At the PBE level, InCu3O2 (R-3m) shows a DOS near E$_F$ (about ±0.2 eV) of 0.050 states/eV per atom.
According to PBEsol, WGeSi (010) (Cm) (t$_{film}$ = 4.6 Å) has a DOS near E$_F$ (about ±0.2 eV) of 0.677 states/eV per atom.